Simulation summary

a-InZnO (In:Zn = 1:5), Zn atom (bonded to 3 O; to 4 O without the defect; 2.74 Å from the defect) at an O vacancy with one H 2.7 Å away (charge -1; as H on metal; the missing O was bonded to 4 Zn; the metals nearest to the vacant site are Zn at 1.6 Å, Zn at 1.7 Å, Zn at 1.7 Å, Zn at 2.8 Å and Zn at 3.1 Å); LAK on r2SCAN geometries (remark: such values missed their lab check; a learned potential made the glass; metals trap two of the electrons, and in HSE06 such forms are almost never as stable as charge +1); quadrupole coupling C_Q of ⁶⁷Zn 54.5 MHz
Cu at the coherent Ir(111)/Ru(0001) interface, one solute per 0.77 nm² of interface, lattice-matched at 1:1 surface cells with a 0° twist, mismatch strain of 0.5% and 0.5% taken up by Ru; r2SCAN (remark: not checked against measurements; an idealized interface, with no sites tried inside the Ru; the conductor would break within itself first); free-surface segregation energy from a substitutional site in bulk Ir (negative if bound) (solute on the Ru fracture surface) 0.04 eV
wurtzite GaN [P63mc], interstitial F next to interstitial H, net spin 0 μB at charge +2 and 1 μB at charge +1; HISS (remark: the same atoms are lower as another defect; a lower electronic state was found; it has rearranged away from the named sites; one vibration describes it poorly; the carrier changes its orbital on the way; from an extrapolated curve; such barriers missed their lab check, and real ones can be far lower); classical capture barrier from the configuration-coordinate curves (electron capture at charge +2) 0.65 eV; Marcus capture barrier (electron capture at charge +2) 0.19 eV; Marcus capture barrier (hole capture at charge +1) 0.30 eV
hydrogenated amorphous silicon-carbon alloy (a-SiC:H) with 42 at.% H (model composition Si40C44H60), reaction Si-H + H2S → Si-SH + H2 of one molecule with one Si-H bond, at one 1.49 Å bond picked for a low transition state, with the attacked Si bonded to 1 H and 3 C, and the leaving H to 1 Si, in the product; r2SCAN+rVV10 (remark: the glass is a bond-switching model); Bader charge of the attacked Si 2.73 e; Bader charge of the molecule's S -0.69 e
InP [F-43m, #216], ordered alloy with Ge substituting for 1 of 8 In atoms, charge-neutral In7GeP8 cell with F-43m symmetry, under [111] uniaxial tensile stress, remaining stresses zero; HSE06 on r2SCAN geometries (remark: on a coarse k-mesh that may miss the band edges); band gap (from the highest filled to the lowest empty level, so zero if the guest adds carriers, at r2SCAN's highest stress) 0.00 eV
MoC [P-6m2], Pt migration by the vacancy mechanism, on Mo's site, paired with a vacancy of Mo; optB86b-vdW on r2SCAN geometries (remark: the same calculation in r2SCAN missed its lab check); activation energy of diffusion at a fixed vacancy concentration 2.69 eV
fluorinated monoclinic HfO2(-111) with a surface F density of 18.3 × 10¹⁴ cm⁻², F atom (bonded to Si, and to Hf of the surface) of intact adsorbed SiF4, coverage 0.76 × 10¹⁴ cm⁻²; HSE06 ΔSCF on r2SCAN+rVV10 geometries (remark: not checked against measurements; the surface is metastable, as it has a lower form); core-level F 1s binding-energy shift (relative to F bonded to Si in gaseous SiF4) -0.18 eV
m-ZrO2, Ta–Al defect pair (Ta_Zr–Al_Zr), charge -1, spin 1/2, about C1 symmetry, nucleus: Zr with 7 O at 2.06 to 2.34 Å, 3.24 Å from the atom with the most spin; HSE06 (remark: hardly checked against measurements for such a metal; the isotropic part is numerically unsure by about 3 MHz; the isotropic part lacks core polarization); isotropic ⁹¹Zr hyperfine coupling a 15.3 MHz
interstitial carbon close to the interface of SiO2 with the (11-20) face of 4H-SiC, in a-SiO2, 2.5 Å from interface 2, bonded to 2 O + 1 Si for q = +2 and 2 O + 1 Si for q = -2; HSE06 (remark: one site in one model; the defect moves or rebonds away from this site; this method missed its lab check); isotropic C-13 hyperfine coupling of the atom with the most spin (charge state +1) 91.0 MHz
initially clean α-Al2O3(0001) surface with 2.9 O atoms per nm² each replaced by 2 Cl, reaction O(surface) + Cl2(g) → 2 Cl(surface) + 1/2 O2(g), 1.37 nm² surface cell; HSE06//r2SCAN+rVV10 (remark: not checked against measurements; a rebuilt layer, which a real surface needn't reach); mean reaction energy (from zero up to this coverage) -0.95 eV
hydrogen ion (H⁺, N–H bonded) at a wurtzite AlN 180° DW (wall plane (21-30)), IDB*-type boundary kinked every 2½ cells, advancing by displacement of its kinks, defect in the +1 charge state, 123 Å² of wall per defect; LDA on r2SCAN+rVV10 geometries (remark: not checked against measurements; uncorrected for its images' field, which can attract the wall); binding energy to the wall (positive if they attract) 0.575 eV; size of its energy difference between the two domains 0.000 eV
H-terminated Si(111) (one H per surface Si atom), band of the rock of CH3 bonded to Si (mixed with the antisymmetric Si-C stretch of CH3 bonded to Si; the lower in wavenumber of 2 such; 2 modes per cell) at the reacting site after the step Si-H* + SiMe3(NMe2) → Si-SiMe3* + HNMe2, cell area 1.2 nm²; rev-vdW-DF2 (remark: the product may have lower forms); harmonic wavenumber (intensity-weighted mean) 732 cm-1
a-GaZnO (Ga:Zn = 2:1), O atom (neighbours Ga at 1.86 Å (which has 4 O), Ga at 1.87 Å (4 O), Ga at 1.90 Å (5 O)), pristine, quenched model 6; HSE06 ΔSCF on r2SCAN geometries (remark: not checked against measurements; a learned potential made the glass); core-level O 1s binding-energy shift (relative to its element's mean in the defect-free film) 0.75 eV
cleavage of the Al–P bond by H3PO4 in water for the Al(OH)2(H2O)-PH2 cluster model of AlP, 3 additional explicit waters, etchant concentration 1 mol/L, via initial coordination of the entering group to the metal; ωB97M-V/SMD//B3LYP-D4 (remark: this method missed its lab check; in ωB97M-V/SMD it lies below a neighboring minimum, so is no barrier from that side; includes the metal's uptake of water; the metal may hold too few waters); Gibbs energy of the first transition state relative to the separated reactants (Al-O forms and H transfer, 25 °C) 2.5 kJ/mol; Gibbs energy of the second transition state relative to the separated reactants (3 H transfers, 25 °C) 2.9 kJ/mol; Gibbs energy of the fourth transition state relative to the separated reactants (Al-P breaks, 25 °C) -97.3 kJ/mol
interstitial hydrogen close to the interface of m-ZrO2(001) with amorphous SiO2, within amorphous SiO2, 0.4 Å off interface 1, attached to 1 O in charge state q = +1, to 2 Zr in charge state q = -1; TASK (remark: one site in one model; its depth differs with its charge; the same calculation in HSE06 missed its lab check); transition level above valence band of monoclinic ZrO2 (+1/-1) 3.74 eV
NbC [Fm-3m, #225], Pd incorporated on the Nb sublattice; PBEsol on r2SCAN geometries (remark: not checked against measurements; the ideal crystal is unstable in this method); solution energy (against bulk Pd and bulk Nb) 4.63 eV
HfZrO4 [Pc], Si on Hf's site next to W on Hf's site, polar orthorhombic phase, Hf and Zr in alternate (001) planes, charge +2, atom: W with 7 O at 1.85 to 2.25 Å, part of the defect; PBEsol ΔSCF on r2SCAN geometries (remark: such values missed their lab check, which had only other elements); core-level W 4f binding-energy shift (relative to W on Hf's site at charge +2) -0.23 eV
splitting of surface-bound SiHC(CH3)(NCH3)2 into surface-bound SiC(CH3)(NCH3)2 and one hydrogen adatom on the nickel/silicon-terminated (010) face of NiSi (b the shortest axis, c the longest); optB88-vdW//rev-vdW-DF2 (remark: the same calculation in rev-vdW-DF2 missed its lab check; the surface itself rearranges); activation barrier from the adsorbed reactant 0.56 eV
(0001)-oriented β-Si3N4 covered by NH2 and NH species at respective areal densities of 6.0 and 6.0 per nm², etch step (*N)2(*NH)SiCl + HCl(g) + H2O(g) → (*N)(*NH)SiCl2 + *NH + H2O(g) (HCl breaking the Si-N back bond (to *N), with H2O as the proton's relay), 1.50 nm² surface cell; HSE06-D3(BJ)//r2SCAN+rVV10 (remark: r2SCAN+rVV10 missed its lab check on barriers; a higher saddle may lie on the way; a proton is already shared or passed in the adsorbed state); activation barrier (from the adsorbed state) 3.26 eV
a 3-atom Fe cluster on TiN(111), with a full layer of F in the places of the next N, lowest form found, unreacted with the surface; RPBE (remark: the same calculation in r2SCAN+rVV10 missed its lab check; rests on an intact structure that is metastable against reacting with the surface; an idealized termination); binding energy per atom against isolated adatoms (positive if bound) 1.21 eV; energy to detach one atom as an isolated adatom 1.97 eV; energy per atom relative to the bulk metal 2.71 eV; binding energy per atom against free atoms (positive if bound) 1.56 eV
Cl substituted at Ni sites of the NiAl(110)/wurtzite AlN(000-1) coincidence interface, N-terminated on the AlN side, 1 solute per 0.93 nm², 8:11 surface unit cell match, twist angle 12.4°, AlN strain 3.7% and -2.7%; r2SCAN (remark: not checked against measurements; an idealized interface, with no sites tried inside the AlN; the solute relaxes over 1 Å off that site); segregation energy from a substitutional site in bulk NiAl (negative if bound) (most stable site) -3.60 eV
inward sulfur diffusion at ScSi(010) (Sc-terminated), axes c < a < b, 1.7 S atoms/nm², from its most stable site up to 2.15 Å deep to that 2.15 to 4.3 Å deep; RPBE on rescaled rev-vdW-DF2 geometries (remark: not checked against measurements; run without spin, though it may be magnetic; metastable, as a structure with a displaced host atom lies over 1 eV lower; a whole plane shifted sideways, so it may depend on the slab's size; a lower route may have been missed; the saddle leads to a state with a displaced host atom; not the effective barrier, as the route passes a lower minimum that would trap the atom); energy of the saddle point relative to the starting site (without zero-point energy) 0.01 eV
TiSi2 [Cmcm], dissolved Pd, rich limits set by the pure elements or spontaneous vacancies, ignoring other compounds; optB86b-vdW on r2SCAN geometries (remark: the same calculation in r2SCAN missed its lab check); equilibrium activation energy of diffusion by Ti vacancies, from its most stable site (Ti-rich) 10.56 eV; equilibrium activation energy of diffusion by Si vacancies, from its most stable site (Ti-rich) 1.27 eV; equilibrium activation energy of diffusion by Ti vacancies, from its most stable site (Si-rich) 6.32 eV; equilibrium activation energy of diffusion by Si vacancies, from its most stable site (Si-rich) 2.12 eV
SiO2 on Si0.75Ge0.25(001) pseudomorphic to Si, Si atom (bonded to 3 Si at 2.35 to 2.43 Å; 2.0 Å from the defect's centre; 6.6 Å into the Si0.75Ge0.25 from the interface) at a Ge vacancy (charge -1; spin moment 1 μB; 7.7 Å into the Si0.75Ge0.25 from the interface) in a stack; HSE06 ΔSCF (remark: atoms' shifts narrowly missed their lab check; one small model of the interface; the alloy is an ordered stand-in; the mean of any spin-split line; the frozen core made Si's shifts 12% too large in test molecules); core-level Si 2p binding-energy shift (relative to the mean line inside the Si0.75Ge0.25 without the defect) -0.62 eV
p(2×2) buckled-dimer reconstruction of clean Ge(100), band of the Mo-Cl stretch of Cl bonded to Mo (one mode per cell) at the reacting site before the step MoO2Cl* → MoO2* + Cl* (earlier: MoO2Cl2 dissociates at its bond to Cl), cell area 1.3 nm²; PBEsol; harmonic wavenumber 405 cm-1
hydroxylated α-cristobalite SiO2(101) with 4.9 single silanols per nm², reaction O-Cr(acac)2* + H2O → O-Cr(OH)(acac)* + Hacac (co-reactant's ligand exchange; following O-H* + Cr(acac)3 → O-Cr(acac)2* + Hacac; the grafted Cr is bonded to one O and one OH of the surface), 1.63 nm² surface cell; transition-state theory on RPBE//r2SCAN+rVV10 (remark: r2SCAN+rVV10 missed its lab check on barriers; a lower path may exist; the products lie above the transition state; the saddle may be that of another motion); log10 of the rate constant of crossing the barrier in s⁻¹ (from the adsorbed state, 300 °C) 3.2; log10 of the rate constant of crossing the barrier in s⁻¹ (from the adsorbed state, 400 °C) 4.6
substitutional Zr at the Co site 0.1 Å below the Co/Si-terminated CoSi(100) surface; r2SCAN+rVV10 on rescaled rev-vdW-DF2 geometries (remark: the same calculation in rev-vdW-DF2 missed its lab check on pure metals; the slab may have a lower magnetic state); segregation energy (from the like site 4.3 Å deep, negative if this site is favored) -3.26 eV
NbN [Fm-3m], under a constant hydrostatic pressure of 8 GPa, in tension along [111], other stresses relaxed, stress and strain counted from the hydrostatic state; r2SCAN (remark: in r2SCAN the structure is unstable, or nearly so, even before it's strained); strain enthalpy (at 55% tensile strain) 1923.3 meV/atom; strain enthalpy (at 57.5% tensile strain) 2070.8 meV/atom; strain enthalpy (at 60% tensile strain) 2216.2 meV/atom
SiC [F-43m, #216], fully relaxed (001)[100] shear deformation; r2SCAN; distance between the Si-C neighbours that the load stretches most (at 35.9% shear strain) 2.088 Å
reaction [Au(C2H3N3)(H2O)3]³⁺ + C2H3N3 ⇌ [Au(C2H3N3)2(H2O)2]³⁺ + H2O in aqueous solution, ligand, in any protonation state: 1,2,4-triazole; ωB97M-V/SMD//B3LYP-D4 with 12 explicit outer waters (remark: this method missed its lab check; the method's mean absolute error on like measurements is 2.5 log units); log10 of the binding constant at 25 °C 9.5; standard Gibbs energy of reaction at 25 °C -54.2 kJ/mol
a free-standing (001) film of 10 cation layers cut from rutile (P42/mnm) TiO2, 2×2 cell, with 3 × (O added as a peroxide) on each face per 84 Å² cell; r2SCAN on r2SCAN+rVV10 geometries (remark: not checked against measurements; these methods wrongly put other TiO2 phases below rutile); energy relative to the bulk rutile (P42/mnm) phase and free O2 at 0 K 434.3 meV per cation
TaCp adsorbed on Si-terminated TaSi2(10-12) precovered with 11.8 Si per nm², surface cell area 1.53 nm²; optB88-vdW//rev-vdW-DF2 (remark: the same calculation in rev-vdW-DF2 missed its lab check on clean surfaces); formation energy (against Ta(s), CH4(g) and H2(g)) 3.17 eV; change in adsorption energy from the clean surface (positive if weaker) -0.47 eV